First-principles data

[SevenNet-0 (machine-learned potential)] RbUF6 [R-3]: VRH shear modulus G = 6.01 GPa, polycrystalline Young's modulus (Hill) = 15.53 GPa, elastic stiffness c11 = 26.57 GPa, elastic stiffness c12 = 11.79 GPa, elastic stiffness c13 = 3.78 GPa, elastic stiffness c33 = 22.30 GPa
[HSE06] monoclinic Sn4P5 [C2/m]: calculated VBM–CBM gap = 0.00 eV
[HSE06] trigonal Pb4Mg2Se5Te [P-3m1]: elastic stiffness c13 = 38.14 GPa, elastic stiffness c33 = 86.61 GPa, elastic stiffness c44 = 38.50 GPa, Poisson's ratio νH in the Hill approximation = 0.268, longitudinal wave speed cL in a polycrystal = 3.594 km/s, speed of sound (shear waves, polycrystal) = 2.022 km/s
[PBEsol+D3(BJ)] Sr2PbO4 [Cmce] (remark: doubtful): directionally averaged hole effective mass (harmonic mean) = 0.831 m_0
[HSE06+D3] orthorhombic C3H3BrO2 [Cmc21], external pressure of 3 GPa: calculated VBM–CBM gap = 3.95 eV
[TM] rhombohedral In2Ga2BSb5 [R3m]: density of states within about 0.2 eV of the Fermi energy = 0.076 states/eV per atom
[WC] trigonal Fe2In3 [P-3m1], +2% equibiaxial strain in (0001): magnetization M = 0.92 μB per atom
[LDA] trigonal PtAg3Au3In5 [P3m1]: density of states within about 0.4 eV of the Fermi energy = 0.404 states/eV per atom